- VMoN2 (R-3m, No. 166), at the lattice parameters of ZrMoN2: PBEsol average nearest-neighbour interatomic distance 2.192 Å, avg. NN distance at the V site (6 neighbors) 2.174 Å
- alpha′-CoFe, +1.6% strain applied along the [001] axis: PBE calculated E_g 0.0 eV [expt.: unstrained CoFe (phase not stated): band gap = 0 eV (metallic, no gap)]
- Fe3Zn4 (C2/m, No. 12): PBEsol average distance from the Fe site to its first coordination shell 2.570 Å
- CaZn4Cu (Cmmm, No. 65), biaxially strained by +1.5% in the (001) plane: PET-MAD-S 1.6 (machine-learned potential) ΔE vs. the undeformed cell 2.811 meV atom⁻¹, average in-plane stress (σ_xx + σ_yy)/2 (tensile > 0) 1.737 GPa
- rock-salt HfN (Fm-3m, No. 225), at 6 GPa: PBE DOS near E_F (about ±0.2 eV) 0.298 states/eV per atom, avg. Fermi velocity v_F 11.13 10⁵ m/s
- TiWO5 (I4mm, No. 107): PET-MAD-S 1.6+D3(BJ) (machine-learned potential) cell volume per atom 17 Å³/atom
- W4Mo2Ir3Ag3 (Pm, No. 6): r2SCAN DOS near E_F (about ±0.4 eV) 0.613 states/eV per atom
- Ga2PAs (Cm, No. 8): PBE directionally averaged hole effective mass (harmonic mean) 0.130 m₀